Calculated properties

β-phase Ga2O3(010) surface after hydroxylation, with areal densities of 5.8 nm⁻² for terminal OH and 5.8 nm⁻² for bridging OH, reaction O-GaEt2* + O3 → O-GaEt(CH2CH2-OOOH)* (oxidant's insertion; following O-H* + GaEt3 → O-GaEt2* + C2H6; the grafted Ga is bonded to one O and one OH of the surface), 1.37 nm² simulation cell by transition-state theory on rev-vdW-DF2//r²SCAN+rVV10 (remark: not checked against measurements; a higher saddle may lie on the way; a lower path may exist; an electron probably moves on adsorption; one determinant describes ozone poorly; the surface has already gained unpaired spins) -> log10 of the rate constant of crossing the barrier in s⁻¹ (from the adsorbed state, 100 °C) 3.5, log10 of the rate constant of crossing the barrier in s⁻¹ (from the adsorbed state, 200 °C) 5.5, log10 of the rate constant of crossing the barrier in s⁻¹ (from the adsorbed state, 300 °C) 6.7, log10 of the rate constant of crossing the barrier in s⁻¹ (from the adsorbed state, 400 °C) 7.6
reaction Al(N(CH3)2)2(Cp)* → Al(N(CH3)2)(Cp)* + N(CH3)2* on Al-terminated Ni2Al3(10-11) by harmonic transition-state theory on r²SCAN+rVV10//rev-vdW-DF2 (remark: the same calculation in rev-vdW-DF2 missed its lab check on barriers; an adsorbate's ring lies on the surface, and has nearly left its metal) -> log10 of the forward rate constant in s⁻¹ (200 °C) 3.7, log10 of the forward rate constant in s⁻¹ (300 °C) 5.5, log10 of the forward rate constant in s⁻¹ (400 °C) 6.8
free-standing (101) slab of tetragonal (P42/nmc) Hf0.5Zr0.5O2 with 6 cation layers, indexed on a 3.6 × 3.6 × 5.2 Å cell, Hf and Zr in alternate planes, bare, doped with 1 N for O and 1 F for O per 45 Å² cell, dopants in the middle layers by r²SCAN+rVV10 (remark: not checked against measurements; the doped film is only metastable) -> mean change on doping in the bond vectors of cation layer 1 (counted from the surface, mean of both faces) 0.11 Å, mean change on doping in the bond vectors of cation layer 2 (counted from the surface, mean of both faces) 0.08 Å, mean change on doping in the bond vectors of cation layer 3 (counted from the surface, mean of both faces) 0.10 Å
molecule of O2 occupying an interstice in an amorphous oxide of In and Zn in the atomic ratio 1:5, at a site beside a void where it rests at charge 0 as a triplet O2 molecule, with O bonded to Zn at 2.33 Å, Zn at 2.38 Å, Zn at 2.41 Å, and O bonded to Zn at 2.23 Å, Zn at 2.45 Å, Fermi level at the conduction band minimum, against O2 gas by HSE06 (relaxed in HSE06) (remark: a learned potential made the glass; not checked against measurements, and a related check on crystals missed; without dispersion; one site in one model) -> formation energy (charge -1) 1.22 eV, formation energy (charge -2) 1.01 eV
dissociation of adsorbed H2O into OH* and H* on Rh(211) bearing 1.7 hexafluoroacetylacetonate per nm², 1.78 nm² cell, hfac: hexafluoroacetylacetonate by RPBE//rev-vdW-DF2 (remark: the layer has a lower arrangement that the search missed; counts from the reactant's rearranged layer; the search may have missed a lower arrangement of the layer) -> reverse activation barrier from the separately adsorbed products 1.21 eV
amorphous In2O3, O atom (bonded to 3 In; 3.58 Å from the defect) at an O vacancy holding two H (charge 0; as two H on metals; the missing O was bonded to 3 In; nearest metals In at 2.2 Å, In at 2.3 Å, In at 2.4 Å, In at 3.2 Å and In at 3.2 Å) by HSE06 on r²SCAN geometries (remark: such values missed their lab check; a learned potential made the glass) -> quadrupole coupling C_Q of ¹⁷O 5.01 MHz
amorphous GaZnO_x (Ga/Zn = 2/1), O vacancy (charge +1; the missing O was bonded to 2 Ga and 1 Zn; nearest metals Ga at 1.7 Å, Zn at 2.3 Å, Ga at 3.1 Å, Ga at 3.3 Å and Ga at 3.4 Å) by r²SCAN (remark: not checked against measurements; a learned potential made the glass; it may ionize in a larger cell; this form is never the stable one in HSE06) -> standard deviation of the whole ESR pattern from In, Ga and H hyperfine splittings 114.1 mT, standard deviation of the whole ESR pattern from In, Ga and H hyperfine splittings (without the nucleus that adds most) 5.0 mT, participation ratio of the spin (as a share of a cell of about 170 atoms) 0.029
m-ZrO2, Sr-for-Zr substitution (SrZr), charge -1, spin 1/2, about C1 symmetry, nucleus: Sr with 7 O at 2.29 to 2.49 Å, part of the defect, 2.38 Å from the atom with the most spin by PBEsol on HSE06 geometries (remark: this charge is never the stable one; the sign means little, as η is near 1) -> quadrupole coupling eQVzz/h of ⁸⁷Sr 68.0 MHz
reaction Cu(vtms)* → Cu* + vtms* on Al/Cu-terminated η2-CuAl(001) (axes b < c < a), vtms: vinyltrimethylsilane, SiC5H12 by RPBE//rev-vdW-DF2 (remark: this method puts whole depositions too far uphill) -> reaction energy (each species adsorbed separately) -0.10 eV
single nickel adatom on a bare RuO2(110) surface by transition-state theory on rev-vdW-DF2 (remark: the same calculation in r2SCAN+rVV10 missed its lab check on barriers) -> rate per path of hopping in the second easiest direction (25 °C) 1.6e-11 s⁻¹, rate per path of hopping in the second easiest direction (100 °C) 1.1e-06 s⁻¹, rate per path of hopping in the second easiest direction (250 °C) 0.38 s⁻¹, rate per path of hopping in the second easiest direction (400 °C) 450 s⁻¹
gaseous chlorodimethylgallium (GaMe2Cl), Cl atom (bonded to Ga), isolated molecule by all-electron r²SCAN ΔSCF on r²SCAN+rVV10 geometries (remark: its lab check passed, but lacked some of these elements) -> core-level Cl 2p3/2 binding-energy shift (relative to Cl bonded to H in gaseous HCl) -2.53 eV
monoclinic HfO2 in P21/c, C on O's site next to S on O's site, in its lowest form at each charge by DD-r²SCAN (remark: not checked against measurements) -> relaxation volume (charge -2, Fermi level at the valence band top) 13.4 Å³, relaxation volume (charge -2, Fermi level at the conduction band bottom) 10.9 Å³, slope of the formation energy with tensile biaxial strain in the (001) plane (charge -2, Fermi level at the valence band top) -425 meV/%, slope of the formation energy with tensile strain under uniaxial stress along [100] (charge -2, Fermi level at the valence band top) -154 meV/%
cleavage of the Si-N bond in Si(NHSiH3)F2-NHSiH3 (Si3N4 cluster model) by aqueous F⁻ in the presence of NH4⁺, 3 additional explicit water molecules, 1 M preassociated etchant, associative pathway by ωB97M-V/SMD//B3LYP-D4 (remark: this method missed its lab check; a lower path may exist; ωB97M-V's Si-N barriers are far below those from measured etch rates) -> Gibbs energy barrier at 25 °C (largest rise from the reactants or any minimum reached first) 52.1 kJ/mol, log10 of the Eyring rate per bond in s⁻¹ (25 °C, 1 mol/L of preassociated etchant) 3.7
(CH3)2NNH2 adsorbed on Mo(110) precovered with 2.3 (EtCp) per nm², 1.75 nm² cell by rev-vdW-DF2 -> shortest bond from adsorbate N to surface Mo 2.29 Å, C-N bond length within the adsorbate 1.46 Å, N-N bond length within the adsorbate 1.46 Å
(101)-oriented α-cristobalite SiO2 with a single-silanol surface concentration of 4.9 × 10¹⁴ cm⁻², surface O atom (bonded to H and Si, and to Mo of the adsorbate; donating an H bond to O; 0.3 Å below the adsorbate-free surface's top heavy atom) beside intact adsorbed MoCl5, coverage 0.61 × 10¹⁴ cm⁻² by r²SCAN+rVV10 -> bond length O-H 0.98 Å, bond length O-Si 1.68 Å, bond length O-Mo (to the adsorbate) 2.28 Å, hydrogen-bond length from H to its acceptor (donated to O) 2.13 Å
Si3Ge (P-4m2) with As on 1.04% of the Si sites (3.8×10²⁰ cm⁻³), ordered alloy, periodic array of neutral dopants, site beside 2 Si and 2 Ge, at the undoped r2SCAN lattice, site symmetry mm2, no spin-orbit coupling by HSE06 on r²SCAN geometries (remark: not checked against measurements; another form is close in energy, and other methods may prefer it) -> Fermi level above the conduction band edge (undoped host with as many electrons in rigid bands) 0.297 eV, density of states at the Fermi level (undoped host with as many electrons in rigid bands) 3e+21 per eV per cm³
zinc-blende GaP in F-43m, Hf on Ga's site, charge -1, spin 1, about C3v symmetry, nucleus: Hf with 4 P at 2.48 to 2.49 Å, part of the defect and with the most spin by HSE06 (remark: hardly checked against measurements for such a metal; the orbital term is left out, and may be large; the isotropic part lacks core polarization) -> isotropic ¹⁷⁷Hf hyperfine coupling a -11.6 MHz, axial ¹⁷⁷Hf hyperfine coupling b (A∥ = a + 2b) -0.73 MHz
amorphous Si3N4 with surface densities of 4.3 F per nm² and 4.3 NH per nm², C atom (bonded to 2 H, O and C) of intact adsorbed EtOH, coverage 0.86 × 10¹⁴ cm⁻² by HSE06 ΔSCF on r²SCAN+rVV10 geometries (remark: its lab check passed, but had no case like this; one small patch, and a learned potential made the glass; the surface is metastable, as it has a lower form) -> core-level C 1s binding energy (from the vacuum level of the adsorbate-free surface, calibrated to one measured line) 292.28 eV
Hf diffusion along the Σ5 (210)[001] symmetric tilt grain boundary in fcc Ir by RPBE (remark: the same calculation in r2SCAN missed its lab check) -> migration barrier of the pair of substitutional Hf and a vacancy on Ir sites (along [001]) 2.26 eV, migration barrier of the pair of substitutional Hf and a vacancy on Ir sites (along [1-20]) 2.86 eV, migration barrier of the Hf interstitial or interstitialcy (along [001]) 2.45 eV
isolated W adatom on Al(111) whose top layer contains Pd at a fraction of 1/4 by r²SCAN+rVV10 (remark: the adatom is metastable, as it's lower once it enters or rearranges the surface; the adatom is partly embedded, or the surface buckles under it; functionals disagree on its spin; the added element's arrangement is assumed) -> distance to the nearest Pd atom (at its lowest site) 2.49 Å, height above the clean surface's outermost atom (at its lowest site) 1.01 Å, magnitude of its Hirshfeld spin moment (at its lowest site) 1.26 μB
a shorted capacitor of polar (Pca21) Hf0.5Zr0.5O2 (001) between Ta-ended TaN(111) electrodes, 8 cation planes thick, ordered alloy, rock-salt TaN strained to fit the film, abrupt single-domain model, polarization counted from cubic fluorite, with 1/2 H added for each outermost cation at its top interface, polarized toward the top interface, at the interface that the polarization points away from by r²SCAN+rVV10 (remark: not checked against measurements; an electrode reconstructed) -> areal density of contacts from the film's Hf to the electrode's Ta 13.9 per nm², shortest length of contacts from the film's Hf to the electrode's Ta 2.94 Å, mean length of contacts from the film's Hf to the electrode's Ta 3.53 Å
gas-phase insertion reaction of SiF2 with CuI giving Cu(SiF2I) by transition-state theory with Eckart tunneling on ωB97M-V//ωB97X-D3(BJ) (remark: this method missed its lab check on rates; in ωB97M-V at 300 °C it's limited by collisions, so only an upper bound; part of the path wasn't followed, so the barrier may be higher; overstated, as the saddle lies below the reactants; may be far slower at low pressure) -> log10 of the rate constant in cm³ molecule⁻¹ s⁻¹ (100 °C, high-pressure limit) -9.5, log10 of the rate constant in cm³ molecule⁻¹ s⁻¹ (200 °C, high-pressure limit) -9.5, log10 of the rate constant in cm³ molecule⁻¹ s⁻¹ (300 °C, high-pressure limit) -9.4, log10 of the rate constant in cm³ molecule⁻¹ s⁻¹ (400 °C, high-pressure limit) -9.4
ligand redistribution TaF5(g) + Ga(CH3)3(g) → Ta(CH3)F4(g) + Ga(CH3)2F(g) by collision-limit rate theory on ωB97M-V//ωB97X-D3(BJ) (remark: not checked against measurements; no saddle was found, and the real rate may be far lower) -> log10 of an upper bound on the reaction probability per collision (100 °C, high-pressure limit) -3.7, log10 of an upper bound on the reaction probability per collision (200 °C, high-pressure limit) -2.7, log10 of an upper bound on the reaction probability per collision (300 °C, high-pressure limit) -2.0, log10 of an upper bound on the reaction probability per collision (400 °C, high-pressure limit) -1.6
amorphous InGa3Zn2O8 capped with amorphous Al2O3, O atom (bonded to 2 Ga at 1.79 to 1.93 Å and 1 In at 2.15 Å; 4.6 Å from the defect's centre; 4.6 Å into the amorphous InGa3Zn2O8 from the interface) at an O vacancy (charge 0; 6.5 Å into the amorphous InGa3Zn2O8 from the interface) in a stack by HSE06 ΔSCF (remark: atoms' shifts narrowly missed their lab check; one small model of the interface; not converged with the cell's size) -> core-level O 1s binding-energy shift (relative to the same atom without the defect) -0.16 eV